Computed values

According to r2SCAN meta-GGA, the 193Ir Mössbauer spectrum of TiNb2Ir9 intermetallic [P4/mmm] has an average Mössbauer isomer shift (IS) referenced to iridium metal of 0.63 mm/s.
At the r2SCAN meta-GGA level, the 193Ir Mössbauer spectrum of Cr2Ir3Zn intermetallic [P4/mmm] shows an average Mössbauer isomer shift (IS) referenced to iridium metal of 0.71 mm/s.
According to r2SCAN meta-GGA, the 193Ir Mössbauer spectrum of Ti3Ir4Zn [Pmma] has an average Mössbauer isomer shift (IS) referenced to iridium metal of 0.80 mm/s.
At the r2SCAN meta-GGA level, the 193Ir Mössbauer spectrum of Y4ScIr5 intermetallic [P4/mmm] shows an average Mössbauer isomer shift (IS) referenced to iridium metal of 1.29 mm/s.
According to r2SCAN meta-GGA, the 193Ir Mössbauer spectrum of cesium sodium iridium fluoride (Cs2NaIrF6) [R-3m] has an average Mössbauer isomer shift (IS) referenced to iridium metal of -3.01 mm/s.
At the r2SCAN meta-GGA level, the 193Ir Mössbauer spectrum of ScTa2Ir9 [P4/mmm] shows an average Mössbauer isomer shift (IS) referenced to iridium metal of 0.56 mm/s.
At the r2SCAN meta-GGA level, the 193Ir Mössbauer spectrum of iridium zinc boride (Ir4ZnB3) [Pmmm] shows an average Mössbauer isomer shift (IS) referenced to iridium metal of -0.48 mm/s.
At the r2SCAN meta-GGA level, the 193Ir Mössbauer spectrum of iridium aluminum boride (Ir4AlB3) [Pmmm] shows an average Mössbauer isomer shift (IS) referenced to iridium metal of -0.39 mm/s.
According to r2SCAN meta-GGA, the 193Ir Mössbauer spectrum of Ta4NbIr5 [P4/mmm] has an average Mössbauer isomer shift (IS) referenced to iridium metal of 0.95 mm/s.
According to r2SCAN meta-GGA, the 193Ir Mössbauer spectrum of Ti4VIr5 [Pmmm] has an average Mössbauer isomer shift (IS) referenced to iridium metal of 1.24 mm/s.
According to r2SCAN meta-GGA, the 193Ir Mössbauer spectrum of ordered CaIr2Sn0.5Ge1.5 [P-4m2] has an average Mössbauer isomer shift (IS) referenced to iridium metal of 0.09 mm/s.
According to r2SCAN meta-GGA, the 193Ir Mössbauer spectrum of barium cobalt iridium oxide (Ba2CoIr3O12) [C2/m] has an average Mössbauer isomer shift (IS) referenced to iridium metal of 0.36 mm/s.
According to r2SCAN meta-GGA, the 193Ir Mössbauer spectrum of Cr5NiIr6 intermetallic [Immm] has an average Mössbauer isomer shift (IS) referenced to iridium metal of 1.07 mm/s.
At the r2SCAN meta-GGA level, the 193Ir Mössbauer spectrum of Ba2Ir12Si7 [P-6] shows an average Mössbauer isomer shift (IS) referenced to iridium metal of -0.52 mm/s.
At the r2SCAN meta-GGA level, the 193Ir Mössbauer spectrum of thulium iridium germanide (Tm4Ir7Ge6) [Im-3m] shows an average Mössbauer isomer shift (IS) referenced to iridium metal of -0.20 mm/s.
According to r2SCAN meta-GGA, the 193Ir Mössbauer spectrum of strontium rhodium iridium silicide (Sr2RhIr3Si4) [P-4m2] has an average Mössbauer isomer shift (IS) referenced to iridium metal of 0.97 mm/s.
According to r2SCAN meta-GGA, the 193Ir Mössbauer spectrum of Cr2FeIr3 [Cmmm] has an average Mössbauer isomer shift (IS) referenced to iridium metal of 0.99 mm/s.
According to r2SCAN meta-GGA, the 193Ir Mössbauer spectrum of Rh5Ir3 [Pmm2] has an average Mössbauer isomer shift (IS) referenced to iridium metal of 0.44 mm/s.
According to r2SCAN meta-GGA, the 193Ir Mössbauer spectrum of Sc3CoIr2 [P-3m1] has an average Mössbauer isomer shift (IS) referenced to iridium metal of 1.68 mm/s.
At the r2SCAN meta-GGA level, the 193Ir Mössbauer spectrum of strontium iron iridium oxide (SrFeIrO5) [P-1] shows an average Mössbauer isomer shift (IS) referenced to iridium metal of -0.18 mm/s.
At the r2SCAN meta-GGA level, the 193Ir Mössbauer spectrum of La8Rh2Ir3 intermetallic [C2/m] shows an average Mössbauer isomer shift (IS) referenced to iridium metal of 3.52 mm/s.
At the r2SCAN meta-GGA level, the 193Ir Mössbauer spectrum of tantalum rhodium iridium germanide (Ta2RhIrGe2) [Pm] shows an average Mössbauer isomer shift (IS) referenced to iridium metal of 1.39 mm/s.
According to r2SCAN meta-GGA, the 193Ir Mössbauer spectrum of MoFe3Ir12 intermetallic [P4/mmm] has an average Mössbauer isomer shift (IS) referenced to iridium metal of 0.42 mm/s.
At the r2SCAN meta-GGA level, the 193Ir Mössbauer spectrum of calcium nickel iridium germanide (Ca2NiIr3Ge4) [P-4m2] shows an average Mössbauer isomer shift (IS) referenced to iridium metal of 0.68 mm/s.
According to r2SCAN meta-GGA, the 193Ir Mössbauer spectrum of TiNb3Ir4 intermetallic [P4/mmm] has an average Mössbauer isomer shift (IS) referenced to iridium metal of 1.16 mm/s.
According to r2SCAN meta-GGA, the 193Ir Mössbauer spectrum of Y2Ir4AlSn3 intermetallic [P-4m2] has an average Mössbauer isomer shift (IS) referenced to iridium metal of -0.08 mm/s.
According to r2SCAN meta-GGA, the 193Ir Mössbauer spectrum of calcium iridium platinum silicide (Ca2Ir3PtSi4) [P-4m2] has an average Mössbauer isomer shift (IS) referenced to iridium metal of 0.96 mm/s.
At the r2SCAN meta-GGA level, the 193Ir Mössbauer spectrum of WIr8 intermetallic [I4/mmm] shows an average Mössbauer isomer shift (IS) referenced to iridium metal of 0.19 mm/s.
At the r2SCAN meta-GGA level, the 193Ir Mössbauer spectrum of strontium rhodium iridium germanide (Sr2RhIr3Ge4) [P-4m2] shows an average Mössbauer isomer shift (IS) referenced to iridium metal of 0.44 mm/s.
According to r2SCAN meta-GGA, the 193Ir Mössbauer spectrum of BaIr4Ga6 intermetallic [P-6m2] has an average Mössbauer isomer shift (IS) referenced to iridium metal of 0.47 mm/s.
At the r2SCAN meta-GGA level, the 193Ir Mössbauer spectrum of Hf4Ir7Ga6 intermetallic [Im-3m] shows an average Mössbauer isomer shift (IS) referenced to iridium metal of 0.10 mm/s.
At the r2SCAN meta-GGA level, the 193Ir Mössbauer spectrum of lanthanum iron iridium phosphide (La2FeIr3P4) [P-4m2] shows an average Mössbauer isomer shift (IS) referenced to iridium metal of 0.18 mm/s.